DFT results

1. diindium tritelluride (Imm2): r2SCAN+rVV10 shifted to the HSE06 gap refractive index at 589 nm (along a) 3.39, refractive index at 589 nm (along b) 3.61, refractive index at 589 nm (along c) 3.97
2. SnCa5S6 (C2/m): DFT-HSE06 calculated band gap 2.68 eV
3. Sr2Mg3Ga2 (C2/m): DFT-r2SCAN elastic constant (C11) 57.3 GPa, elastic constant (C12) 24.5 GPa, elastic constant (C13) 15.3 GPa, elastic constant (C22) 69.7 GPa, elastic constant (C23) 22.7 GPa, elastic constant (C33) 59.3 GPa
4. Sn2ScCa (Amm2): DFT-r2SCAN reflectance (450 nm) 49 %, reflectance (550 nm) 48 %, reflectance (633 nm) 43 %, reflectance (650 nm) 42 %